DFT results

Q: What does r2SCAN give for the point defect Be_i (q = 0) in SrBeSbH [P3m1, trigonal] (72-atom cell) (remark: doubtful: the moment doesn't fit the electron count, so bands are partly filled on this k-mesh)?
A: The net spin magnetic moment per cell is 0.957 Bohr magnetons and the maximum local spin moment is 0.199 Bohr magnetons.

Q: What does HSE06 give for Ru3Ga2Al [Cmmm]?
A: The computed band gap is 0.00 eV.

Task: estimate the PBEsol result for Ta4AuC2As [P-6m2, hexagonal].
Answer: DOS near E_F (about ±0.4 eV) 0.368 states/eV per atom

Q: What does r²SCAN+D3(BJ) give for the point defect Cl_Se (site 1 of 3) in TaSn3S4Se4 [Pm, monoclinic] (1 in 8)?
A: The cell length a is 6.060 angstrom, the length of lattice vector b is 7.529 angstrom, the cell length c is 6.478 angstrom, the ⟨d⟩ from the doped site to its 3 NNs is 2.778 angstrom and the ΔV_atom/V_atom is 0.387 %.

Q: What does rev-vdW-DF2 give for Cd substituting for Lu in zircon-type LuVO4 [I41/amd] (1 in 8) (remark: doubtful: it includes the strain energy of another functional's geometry)?
A: The energy of substitution is 9.00 eV.

Task: estimate the HSE06+D3(BJ) result for a neutral Te vacancy (5-fold site) in beta-TeI [C2/m] (24-atom cell, I-rich) (remark: doubtful: it includes the strain energy of another functional's geometry).
Answer: E_f 1.31 eV

Task: estimate the r²SCAN+rVV10 result for W3Mo2Ni [Amm2].
Answer: DOS near E_F (about ±0.2 eV) 0.737 states/eV per atom

Q: What does PET-OMAD-S (machine-learned potential) give for intermetallic Ba3Mg3Cu2Au [P-6, hexagonal]?
A: The E_form is -0.15 eV/atom.

Task: estimate the HSE06 result for Si substituting for P in CaTiP2O8 [C2/m] (1 in 6).
Answer: computed largest gap near E_F 2.192 eV, computed HOMO-LUMO energy gap ΔE_HL 2.129 eV, net spin magnetic moment per cell 1 Bohr magnetons and maximum local spin moment 0.706 Bohr magnetons

Q: What does optPBE-vdW give for the (010) facet of intermetallic NbRh [P2_1/m, monoclinic] (13.6 Å film) (remark: doubtful: it includes the strain energy of another functional's geometry)?
A: The γ_surf is 2.36 J m-2.

Task: estimate the MACE-MPA-0 (machine-learned potential) result for intermetallic Hf4Mn2Fe5Co [C2/m, monoclinic].
Answer: bulk modulus 161 GPa

Q: What does HSE06 give for the (010) facet of In4AlP2Sb3 [Cm, monoclinic] (8.7 Å film)?
A: The computed minimum direct band gap is 1.566 eV.

Q: What does r²SCAN+D4+SOC give for the point defect H_i (q = 0) in mercury zinc sulfide (HgZn7S8) [Cm, monoclinic] (32-atom cell)?
A: The computed largest gap near E_F is 1.396 eV and the computed HOMO-LUMO energy gap ΔE_HL is 0.000 eV.

Task: estimate the r2SCAN result for the point defect Se_Br in Cs2SnBr2Cl4 [I4/mmm, tetragonal] (1 in 8).
Answer: net spin magnetic moment per cell 1 Bohr magnetons and maximum local spin moment 0.518 Bohr magnetons

Task: estimate the HSE06 result for the (010) facet of PtSeTe [P2_1/m, monoclinic] (5.9 Å film).
Answer: computed band gap 0.00 eV

Q: What does TASK give for the point defect Cd_Ga in barium manganese gallium germanide (BaMnGa2Ge) [P2/m, monoclinic] (1 in 12)?
A: The DOS near E_F (about ±0.4 eV) is 0.351 states/eV per atom.

Task: estimate the TM result for the (11-20) facet of radium cadmium arsenide (RaCd2As2) [P-3m1, trigonal] (6.8 Å film).
Answer: valence band maximum below the vacuum level 3.70 eV

Q: What does PBEsol give for Co8SiGe3 [Pm, monoclinic]?
A: The magnetic moment per atom is 0.22 μ_B/atom.

Task: estimate the PBEsol result for the (100) facet of niobium nickel arsenide (NbNiAs) [Pnma, orthorhombic] (6.2 Å film).
Answer: DOS near E_F (about ±0.2 eV) 0.787 states/eV per atom

Task: estimate the r2SCAN result for the point defect Al_Pt (site 2 of 3) in intermetallic FePt5 [C2/m, monoclinic] (1 in 40).
Answer: cell length a 12.02 angstrom, length of lattice vector b 2.761 angstrom, cell length c 5.539 angstrom, ⟨d⟩ from the doped site to its 12 NNs 2.750 angstrom and ΔV_atom/V_atom -0.146 %

Q: What does vdW-DF3-opt2 give for Hf2ZrS2Se4 [C2/m, monoclinic] (remark: doubtful: it includes the strain energy of another functional's geometry)?
A: The E_form is -1.50 eV/atom.

Task: estimate the LDA result for a thin film exposing the (10-10) face of intermetallic TiCr2 (about 8 Å thick).
Answer: work function φ 3.93 eV

Task: estimate the r²SCAN+D3(BJ) result for NbW2S3Te3 [Cm, monoclinic].
Answer: cell length a 13.61 angstrom, length of lattice vector b 3.416 angstrom, cell length c 10.46 angstrom, crystal density 7.659 g cm⁻³, mean nearest-neighbour (NN) spacing 2.504 angstrom and lattice angle β of the conventional cell 123.1 °

Q: What does r2SCAN give for a neutral Ti vacancy in Zn2TiO4 [Fd-3m] (28-atom cell)?
A: The mean radial displacement of the defect's first coordination shell (positive outward) is 0.284 angstrom and the maximum host-atom displacement Δr_max is 0.293 angstrom.

Task: estimate the PBEsol result for zinc cadmium mercury oxide (ZnCdHgO3) [C2/m, monoclinic].
Answer: volume 13.2 Å3/atom

Q: What does HSE06 give for a neutral Al-on-Ga antisite (site 2 of 3) in Ga6AlAs7 [C2] (56-atom cell, from the pure elements) (remark: doubtful: it includes the strain energy of another functional's geometry)?
A: The E_f is -0.32 eV.

Task: estimate the PBEsol result for LaMnSbO6 [P312].
Answer: magnetic moment per atom 0.33 μ_B/atom

Task: estimate the GAM result for the point defect Mo_Cu in tetragonal spinel GeCu2O4 (1 in 8) (remark: doubtful: the moment doesn't fit the electron count, so bands are partly filled on this k-mesh).
Answer: net spin magnetic moment per cell 2.013 Bohr magnetons and maximum local spin moment 1.980 Bohr magnetons

Q: What does r2SCAN give for the (110) facet of magnesium zinc sulfide (MgZnS2) [I-42d, tetragonal] (5.9 Å film)?
A: The mean nearest-neighbour (NN) spacing is 2.300 angstrom, the distance between the top and bottom atomic planes of the slab is 4.184 angstrom and the shortest interatomic distance is 2.237 angstrom.

Q: What does LDA give for the (010) facet of Ga5PAs3Sb [Cm, monoclinic] (8.1 Å film)?
A: The EA is 4.09 eV.

Q: What does PET-OMat-S (machine-learned potential) give for Co17Sb [Amm2] (close pair)?
A: The pair interaction energy E_int (negative values indicate attraction) is 0.574 eV.

Q: What does PBEsol give for intermetallic ScAu8Ga2 [C2/m, monoclinic]?
A: The DOS near E_F (about ±0.4 eV) is 0.297 states/eV per atom, the G_H is 24.20 GPa, the VRH Young's modulus is 68.38 GPa, the VRH Poisson's ratio is 0.413, the v_L (polycrystal) is 3.234 km s⁻¹ and the S-wave velocity of the polycrystalline material is 1.245 km s⁻¹.